Simulation summary

[r2SCAN on HSE06 geometries] monoclinic zirconium(IV) oxide (#14), oxygen–titanium defect pair (O_i–Ti_Zr), defect charge +1, electron spin 1/2, point symmetry ~C1: total net spin on oxygen atoms = 1.03 electrons, total net spin on titanium atoms = -0.01 electrons, total net spin on zirconium atoms = -0.02 electrons
[PBEsol on HSE06 geometries] zirconium(IV) silicate (#141), oxygen monovacancy, spin-1/2 center with charge +1, near-Cs symmetry (remark: this charge is never the stable one): total net spin on oxygen atoms = 0.35 electrons, total net spin on silicon atoms = 0.49 electrons, total net spin on zirconium atoms = 0.16 electrons